Computed values

## SiCl adsorbed on the silicon-terminated (112) face of tetragonal WSi2 already covered with 12.9 oxygen atoms per square nanometer, periodic surface cell of 1.24 square nanometres
rev-vdW-DF2 results
remark: the surface itself rearranges; the layer rearranges into a higher form than its reference, and a lower one may exist; an adsorbed state may be short-lived; may include a further rebuilding of the surface
net Bader charge on the adsorbate: -0.02 e
work function change on adsorption: 0.05 eV
highest harmonic wavenumber of the adsorbate: 548 cm-1

## RuCl2(CO)3/RuAl(100) (Al-terminated, Al precoverage 14.9 nm⁻²), periodic surface cell of 1.61 square nanometres
rev-vdW-DF2 results
remark: the surface itself rearranges; it may split as it lands; the layer is metastable
net Bader charge on the adsorbate: -7.69 e
work function change on adsorption: 0.48 eV
highest harmonic wavenumber of the adsorbate: 1933 cm-1